α-cristobalite SiO2(101) with 4.9 F per nm², etch step (*O)3SiF + CF3(g) → (*O)2SiF(CF3) + *O• (CF3• breaking the Si-O back bond, from the Si side), 1.63 nm² cell
functional: RPBE//r2SCAN+rVV10
remark: not checked against measurements
adsorption energy before reaction (negative if bound): 0.17 eV
reaction energy (from the separated reactants to the product): 2.47 eV